Simulation summary

formula; case; functional; remark; electric quadrupole interaction constant C_Q(⁶⁷Zn) [MHz]; EFG asymmetry parameter η
underdense amorphous InGaZnO₄ of density 5.53 g/cm³; "Zn atom (bonded to 4 O; 2.81 Å from the defect) at interstitial H (charge +1; as a hydroxyl; nearest metals Zn at 2.3 Å, Ga at 2.4 Å, Zn at 2.8 Å, Zn at 2.9 Å and Zn at 3.1 Å)"; r2SCAN; "such values missed their lab check; a learned potential made the glass"; 13.9; 0.47